Ag₆In₂Sr (space group P4/mmm) / DFT (r2SCAN) / interband ε2 (0.5 eV) 104 / interband ε2 (0.75 eV) 69 / interband ε2 (1 eV) 34 / interband ε2 (1.25 eV) 17 / interband ε2 (1.5 eV) 16 / interband ε2 (2 eV) 10
In₂Pt₂Y (space group P3̄m1) / DFT (r2SCAN) / interband ε2 (0.5 eV) 17 / interband ε2 (0.75 eV) 13 / interband ε2 (1 eV) 12 / interband ε2 (1.25 eV) 16 / interband ε2 (1.5 eV) 20 / interband ε2 (2 eV) 23
Ag₅AlMg₄ (space group P4/mmm) / DFT (r2SCAN) / interband ε2 (0.5 eV) 42 / interband ε2 (0.75 eV) 16 / interband ε2 (1 eV) 7.4 / interband ε2 (1.25 eV) 10 / interband ε2 (1.5 eV) 13 / interband ε2 (2 eV) 25
Ag₃InMg₅ (space group P6₃/mcm) / DFT (r2SCAN) / interband ε2 (3 eV) 5.7 / interband ε2 (5 eV) 1.2
PtRu₃Ti₄ (space group Pmmm) / DFT (r2SCAN) / interband ε2 (3 eV) 28 / interband ε2 (5 eV) 13
AlCu₄Si₃Y₂ (space group P4̄m2) / DFT (r2SCAN) / interband ε2 (3 eV) 14 / interband ε2 (5 eV) 9.2
Ca₂Pt₄Sn₃Zn (space group P4̄m2) / DFT (r2SCAN) / interband ε2 (3 eV) 7.4 / interband ε2 (5 eV) 6.4
Al₄Au₄Ba (space group I4/m) / DFT (r2SCAN) / interband ε2 (3 eV) 13 / interband ε2 (5 eV) 5.4
Rh₅Zn₃ (space group Cmmm) / DFT (r2SCAN) / interband ε2 (0.5 eV) 129 / interband ε2 (0.75 eV) 81 / interband ε2 (1 eV) 56 / interband ε2 (1.25 eV) 50 / interband ε2 (1.5 eV) 42 / interband ε2 (2 eV) 26
Cu₃Ge₄SnSr₂ (space group P4̄m2) / DFT (r2SCAN) / interband ε2 (0.5 eV) 57 / interband ε2 (0.75 eV) 26 / interband ε2 (1 eV) 21 / interband ε2 (1.25 eV) 15 / interband ε2 (1.5 eV) 15 / interband ε2 (2 eV) 18
Sc3CS2 (space group C2/m) / DFT (r2SCAN) / interband ε2 (0.5 eV) 2.5 / interband ε2 (0.75 eV) 0.89 / interband ε2 (1 eV) 0.70 / interband ε2 (1.25 eV) 1.3 / interband ε2 (1.5 eV) 2.2 / interband ε2 (2 eV) 1.7
AgAlAu (space group P6̄m2) / DFT (r2SCAN) / interband ε2 (0.5 eV) 27 / interband ε2 (0.75 eV) 42 / interband ε2 (1 eV) 39 / interband ε2 (1.25 eV) 28 / interband ε2 (1.5 eV) 23 / interband ε2 (2 eV) 28
N₈Sc₃TaZr₄ (space group R3̄m) / DFT (r2SCAN) / interband ε2 (0.5 eV) 119 / interband ε2 (0.75 eV) 33 / interband ε2 (1 eV) 12 / interband ε2 (1.25 eV) 5.3 / interband ε2 (1.5 eV) 2.7 / interband ε2 (2 eV) 1.0
PtRuScZn (space group Pmmm) / DFT (r2SCAN) / interband ε2 (0.5 eV) 30 / interband ε2 (0.75 eV) 31 / interband ε2 (1 eV) 26 / interband ε2 (1.25 eV) 25 / interband ε2 (1.5 eV) 18 / interband ε2 (2 eV) 24
AgB₂KPt₆ (space group P6/mmm) / DFT (r2SCAN) / interband ε2 (0.5 eV) 31 / interband ε2 (0.75 eV) 19 / interband ε2 (1 eV) 22 / interband ε2 (1.25 eV) 35 / interband ε2 (1.5 eV) 43 / interband ε2 (2 eV) 15
BiY (space group P6₃/mmc) / r2SCAN+rVV10 / interband ε2 (0.5 eV) 11 / interband ε2 (0.75 eV) 14 / interband ε2 (1 eV) 13 / interband ε2 (1.25 eV) 11 / interband ε2 (1.5 eV) 9.5 / interband ε2 (2 eV) 11
CuNNi₄ (space group C2/c) / DFT (r2SCAN) / interband ε2 (3 eV) 11 / interband ε2 (5 eV) 6.2
Ga₂Ru₃Y₅ (space group I2₁3) / DFT (r2SCAN) / interband ε2 (0.5 eV) 45 / interband ε2 (0.75 eV) 32 / interband ε2 (1 eV) 29 / interband ε2 (1.25 eV) 25 / interband ε2 (1.5 eV) 22 / interband ε2 (2 eV) 22
Ag₃AuPd₄ (space group I4/mmm) / DFT (r2SCAN) / interband ε2 (3 eV) 11 / interband ε2 (5 eV) 4.7
Ba₅Si₄ (space group C2/m) / DFT (r2SCAN) / interband ε2 (3 eV) 11 / interband ε2 (5 eV) 6.2
Al₅CoNb (space group P4/mmm) / DFT (r2SCAN) / interband ε2 (3 eV) 12 / interband ε2 (5 eV) 14
Ag₂Al₇La₃ (space group R3̄m) / DFT (r2SCAN) / interband ε2 (0.5 eV) 48 / interband ε2 (0.75 eV) 36 / interband ε2 (1 eV) 40 / interband ε2 (1.25 eV) 36 / interband ε2 (1.5 eV) 33 / interband ε2 (2 eV) 31
AsNb₂Pd₈ (space group Immm) / DFT (r2SCAN) / interband ε2 (3 eV) 21 / interband ε2 (5 eV) 8.9
MgNbRu₂ (space group P4/mmm) / DFT (r2SCAN) / interband ε2 (0.5 eV) 56 / interband ε2 (0.75 eV) 24 / interband ε2 (1 eV) 15 / interband ε2 (1.25 eV) 12 / interband ε2 (1.5 eV) 12 / interband ε2 (2 eV) 26
Hf4PdGa (space group I422) / DFT (r2SCAN) / interband ε2 (0.5 eV) 92 / interband ε2 (0.75 eV) 76 / interband ε2 (1 eV) 50 / interband ε2 (1.25 eV) 42 / interband ε2 (1.5 eV) 26 / interband ε2 (2 eV) 16
Ni₄Si₄Y₃ (space group Immm) / DFT (r2SCAN) / interband ε2 (0.5 eV) 85 / interband ε2 (0.75 eV) 54 / interband ε2 (1 eV) 24 / interband ε2 (1.25 eV) 18 / interband ε2 (1.5 eV) 12 / interband ε2 (2 eV) 12
N₃Sc₂Zr₂ (space group C2/m) / DFT (r2SCAN) / interband ε2 (3 eV) 7.8 / interband ε2 (5 eV) 5.4
Ac4Ir2S (space group R-3m) / r2SCAN+rVV10 / interband ε2 (0.5 eV) 80 / interband ε2 (0.75 eV) 43 / interband ε2 (1 eV) 24 / interband ε2 (1.25 eV) 22 / interband ε2 (1.5 eV) 24 / interband ε2 (2 eV) 10
Hf₂IrMo (space group P4/mmm) / DFT (r2SCAN) / interband ε2 (0.5 eV) 84 / interband ε2 (0.75 eV) 49 / interband ε2 (1 eV) 27 / interband ε2 (1.25 eV) 24 / interband ε2 (1.5 eV) 21 / interband ε2 (2 eV) 19
Au₂Ba₈Pd₃ (space group Cmmm) / DFT (r2SCAN) / interband ε2 (3 eV) 7.5 / interband ε2 (5 eV) 5.4
La6CoIn2 (space group C2/m) / DFT (r2SCAN) / interband ε2 (3 eV) 13 / interband ε2 (5 eV) 7.5
La₂PPd₂Sn (space group P6̄m2) / DFT (r2SCAN) / interband ε2 (0.5 eV) 2.0 / interband ε2 (0.75 eV) 23 / interband ε2 (1 eV) 32 / interband ε2 (1.25 eV) 22 / interband ε2 (1.5 eV) 15 / interband ε2 (2 eV) 13